Computed values

According to r2SCAN+rVV10, monoclinic TaPtSe2Te2 in #10 (remark: doubtful: it includes the strain energy of another functional's geometry) has a formation energy from the elements of -0.42 eV atom⁻¹.
At the PBE level, orthorhombic PtMoS4 in #74 (remark: doubtful: it includes the strain energy of another functional's geometry) shows a formation energy from the elements of -0.33 eV atom⁻¹.
According to PBE, orthorhombic Dy2Ni2SiGe2 in #63 has a formation energy from the elements of -0.77 eV atom⁻¹.
According to PBEsol, trigonal TiSSe in #164 (remark: doubtful: it includes the strain energy of another functional's geometry) has a formation energy from the elements of -1.11 eV atom⁻¹.
At the r2SCAN level, rhombohedral ordered InP0.75Sb0.25 in #160 shows a formation energy from the elements of -0.30 eV atom⁻¹.
At the r2SCAN level, a sheet of ordered Hf0.25Zr0.75S2 shows a formation energy from the elements of -1.81 eV atom⁻¹.
At the PBEsol level, orthorhombic NbTi3O8 in #21 shows a formation energy from the elements of -3.04 eV atom⁻¹.
At the PBE level, orthorhombic Sc6AlN7 in #71 shows a formation energy from the elements of -1.77 eV atom⁻¹.
At the r2SCAN level, hexagonal SrReO3 in #186 (remark: doubtful: it includes the strain energy of another functional's geometry) shows a formation energy from the elements of -2.04 eV atom⁻¹.
According to vdW-DF-cx, BaAlSiH in P3m1 has a formation energy from the elements of -0.58 eV atom⁻¹.
According to PBEsol, monoclinic ordered TaW1.5Mo0.5C3 in #8 has a formation energy from the elements of -0.23 eV atom⁻¹.
According to PET-OMat-S (machine-learned potential), rhombohedral ordered Mg0.25Cd0.125Zn0.625Te in #160 has a formation energy from the elements of -0.56 eV atom⁻¹.
According to PBEsol, monoclinic ordered Pt2Ge1.5Si1.5 in #6 has a formation energy from the elements of -0.50 eV atom⁻¹.
At the PBE level, B2 PdBe shows a formation energy from the elements of -0.57 eV atom⁻¹.
According to PBEsol, MnCo3 in P2/m (remark: doubtful: it includes the strain energy of another functional's geometry) has a formation energy from the elements of 0.15 eV atom⁻¹.
At the WC level, orthorhombic Cu3PBi in #25 (remark: doubtful: it includes the strain energy of another functional's geometry) shows a formation energy from the elements of 0.13 eV atom⁻¹.
According to PBE, tetragonal Pb2BiTaO6 in #123 (remark: doubtful: it includes the strain energy of another functional's geometry) has a formation energy from the elements of -1.51 eV atom⁻¹.
According to PBE, monoclinic Ga3B3N5As in #8 (remark: doubtful: it includes the strain energy of another functional's geometry) has a formation energy from the elements of -0.16 eV atom⁻¹.
At the r2SCAN level, orthorhombic AlPb2NbO6 in #25 shows a formation energy from the elements of -2.40 eV atom⁻¹.
According to PBE, trigonal Hf2ZrC2N in #156 has a formation energy from the elements of -1.30 eV atom⁻¹.
According to LDA, trigonal GeIn2Sb2Te7 in #156 has a formation energy from the elements of -0.18 eV atom⁻¹.
According to r2SCAN, tetragonal ordered Ge0.75Si0.25 in #115 (remark: doubtful: it includes the strain energy of another functional's geometry) has a formation energy from the elements of 0.01 eV atom⁻¹.
At the PBE+U level, Sr3DyMn2O8 in Amm2 shows a formation energy from the elements of -2.88 eV atom⁻¹.
At the PET-MAD-S 1.6 (machine-learned potential) level, hexagonal Ta3V7C6 in #189 shows a formation energy from the elements of -0.33 eV atom⁻¹.
According to PET-MAD-S 1.6 (machine-learned potential), orthorhombic ordered Mo0.75W0.25S2 in #44 (remark: doubtful: it includes the strain energy of another functional's geometry) has a formation energy from the elements of -0.98 eV atom⁻¹.
According to WC, Y3TaO7 in Cmme (remark: doubtful: it includes the strain energy of another functional's geometry) has a formation energy from the elements of -3.27 eV atom⁻¹.
According to r2SCAN, orthorhombic PbPdS2 in #74 has a formation energy from the elements of -0.51 eV atom⁻¹.
In experiments on WSnO4 (phase not stated), the formation enthalpy is -1163 kJ/mol (298 K). At the PBEsol level, orthorhombic WSnO4 in #52 shows a formation energy from the elements of -1.96 eV atom⁻¹.
At the rev-vdW-DF2 level, rhombohedral PtCu5 in #166 (remark: doubtful: it includes the strain energy of another functional's geometry) shows a formation energy from the elements of 0.35 eV atom⁻¹.
At the revTPSS level, In2AuAlSb4 in P-4m2 (remark: doubtful: it includes the strain energy of another functional's geometry) shows a formation energy from the elements of 0.08 eV atom⁻¹.
At the PET-MAD-S 1.6 (machine-learned potential) level, cubic Na2KAlF6 in #225 shows a formation energy from the elements of -3.25 eV atom⁻¹.
Measurements on TeO2 (P41212) find a formation enthalpy of -77.58 kcal/mol (291 K). At the PBE level, rutile TeO2 shows a formation energy from the elements of -0.65 eV atom⁻¹.